Computed values

compound	symmetry	system	theory	result
Hg2P2Se6	P-1	-	HSE06	calculated direct band gap 2.00 eV
Hg5 O1	P-3m1	-	r2SCAN+rVV10	solar absorptance αs (flat surface) 34 %; plasmonic quality factor −ε1/ε2 at 633 nm 0.54; reflectivity R(λ = 633 nm) 69 %; visible light transmission (VLT) at 10 nm film thickness 23 %; difference in %R between polarizations (λ = 633 nm) 1 points; intermediate principal plasma energy normalized to the largest 1
Al2 Nb1 Zn1	I4/mmm	-	r2SCAN	V/N 15 Å³ per atom
B4 Ir2 Lu1 Ru1	P2_1/m	-	PBEsol	density 13.58 g cm⁻³; electronic density of states at the Fermi level N(EF) 0.21 per eV per atom
Ta2Nb3	I4/mmm	-	r2SCAN	V/N 18 Å³ per atom
Ac1 Pt2 Sb2 Sr1	P-3m1	-	PBEsol	bulk resistivity at room temperature 28 micro-ohm cm
Fe1 Ga2 Ti1	I4/mmm	-	a learned potential, on a structure that the potential relaxed and DFT didn't	equilibrium volume V0 from ML force field relaxation only (no DFT relaxation) 14.48 Å³ per atom; MLIP formation energy (MLIP-relaxed structure, no DFT relaxation) -0.213 eV per atom; ML-potential decomposition energy (negative if stable, structure relaxed by the potential and not by DFT) 151 meV/atom
Ga1 O5 P1 Pb1	P2_12_12_1	-	r2SCAN	V/N 13 Å³ per atom
CaMgCu3Zn	P-6m2	-	r2SCAN	ΔEf -0.1 eV per atom
Bi1 F6 K1 Na2	R3	-	r2SCAN	net magnetic moment μ 0.0 μB/atom
B3 Li1 N6 Sr4	Im-3m	-	HSE06	calculated band-gap energy 3.2 eV
Al2 Ba1 Si2	Cmcm	-	r2SCAN, for the best-conducting or the mean polarisation	lowest plasmon excitation energy (polarization-averaged or polarized along the best-conducting direction) 12.68 eV
caesium calcium iodide (CsCaI3)	Cmcm	-	r2SCAN+rVV10	hole effective mass in the heaviest direction 4.35 m₀; separation ΔE between the top valence band and the next lower band at the hole band edge 0.16 eV; minimum energy separation to the next conduction band for states near the CBM 0.12 eV; minimum VB1–VB2 splitting over states near the VBM 0.07 eV; abs(Ec↑ − Ec↓) 0.00 eV; magnitude of the exchange splitting of the valence band edge 0.00 eV
thallium bismuth diselenide (TlBiSe2)	R-3m	-	r2SCAN	density 7.86 g cm⁻³; E_compound − E_competing phases -66 meV/atom; cohesive energy (E_coh) 2.86 eV per atom
Ca1 In2 N2	P6_3/mmc	carriers: both	HSE06 with spin-orbit coupling where it matters, averaged at 300 K	avg. mh* at the HSE06 level 0.46 m₀
zirconium(III) bromide (ZrBr3)	P6_3/mcm	-	r2SCAN+D4	V/N 32 Å³ per atom
Be1 Ni1 Si1	F-43m	-	r2SCAN	ρ(300 K) for 8 nm × 8 nm wire from r2SCAN 23.2 micro-ohm cm
Li3H(OH)2	I4/mmm	-	rev-vdW-DF2	V/N 8 Å³ per atom
F5 Li2 Y1	Pmmn	-	a learned potential	energy above this phase of the lowest-lying other polymorph found by crystal structure prediction (both optimised with a machine-learned force field) -24 meV/atom
Cs1 I2 K5 O2	P4/mmm	-	r2SCAN+rVV10	net magnetic moment μ 0.0 μB/atom
Mg1 O6 Sn2 Zn1	R3	-	HSE06	ΔEf -1.9 eV per atom
B2 K1 O6 Ta1	R-3	-	HSE06	ΔEf -2.7 eV per atom
As1 Cs1 Hg1 Ru1	P4/nmm	-	r2SCAN	bulk resistivity at room temperature 46 micro-ohm cm
Ba1 Bi2 K1 O6	Fm-3m	-	r2SCAN	width of the transparency window above the lowest plasmon 0.36 eV; width of the photon-energy interval showing hyperbolic behaviour 0.00 eV; chroma 10; CIELAB L* 35; CIELAB a* -7; CIELAB yellow-blue coordinate b* -7